DFT results

| Formula | Symmetry | Theory | Remark | K_0 [GPa] |
|---|---|---|---|---|
| Al3GaTeSe2S | Pm | HSE06+D3(BJ) | - | 35 |
| Pt9Cd2In | P-3m1, trigonal | DFT-PBEsol | - | 226 |
| KRbLaYTe3S | Pm, monoclinic | DFT-HSE06 | - | 29 |
| TiZrZn2 | Fm-3m, cubic | DFT-PBEsol | - | 122 |
| Sn2PdTeS4Se | P1, triclinic | rVV10 | - | 37 |
| BeZnTe2 | I-42d, tetragonal | PET-MAD-S 1.6 (machine-learned potential) | - | 50 |
| CsK2I3 | P-3m1, trigonal | DFT-PBEsol | - | 11 |
| In2AlNSb2 | P3m1, trigonal | DFT-PBEsol | - | 55 |
| HfZrS2Te2 | P3m1, trigonal | optPBE-vdW | - | 26 |
| Y2ZnTiO6 | R-3 | SevenNet-0 (machine-learned potential) | - | 118 |
| Mn2HgSeTe2 | Cm, monoclinic | MACE-MPA-0 (machine-learned potential) | not the ground state | 40 |
| PtTiCu2 | Cmmm | EAM (force field) | doubtful: it relaxed to a cell whose proportions differ from the given one's by over 8% | 151 |
| MgHfSe3 | R-3 | PET-OMat-S (machine-learned potential) | - | 60 |
| NaLaBi2O6 | R3, rhombohedral | SevenNet-0 (machine-learned potential) | - | 74 |
| TiTaRuAl3 | Amm2 | DFT-PBEsol | - | 162 |
| Rb2CdO2 | I4/mmm | PET-OMat-S (machine-learned potential) | - | 23 |
| Pd4Zn2CdSn | P4/mmm, tetragonal | DFT-PBEsol | - | 150 |
| MoNbO4 | P-42_1m, tetragonal | DFT-PBEsol | - | 265 |
| MgPb2S2Se | I4/mmm, tetragonal | DFT-PBEsol | - | 56 |
| Pt2Cu5Ni | I4/mmm, tetragonal | DFT-PBEsol | - | 207 |
| CuGa5O8 | F-43m | MACE-MPA-0 (machine-learned potential) | - | 159 |
| CuNb2O6 | P-1, triclinic | MACE-MPA-0 (machine-learned potential) | not the ground state | 93 |
| LiMgP | R-3m, rhombohedral | PET-OMAD-S (machine-learned potential) | - | 47 |
| MgCdHg2S4 | Pm, monoclinic | DFT-PBEsol | - | 59 |
| SrLaRh2N2 | P-4m2, tetragonal | DFT-HSE06 | - | 121 |
| Rh2Al2Sn | P-3m1 | DFT-HSE06 | - | 160 |
| CdHgZn2S4 | I-4, tetragonal | DFT-PBEsol | - | 69 |
| NaInTe2 | C2 | DFT-PBEsol | - | 25 |
| Cd2SiGeP2Bi2 | C2 | PET-OMat-S (machine-learned potential) | - | 45 |
| InCu4Sn | F-43m, cubic | DFT-PBEsol | - | 114 |
| CsSnO6I | P312, trigonal | SevenNet-0 (machine-learned potential) | - | 34 |
| SnZrCl6 | R-3, rhombohedral | PET-OMAD-S (machine-learned potential) | - | 14 |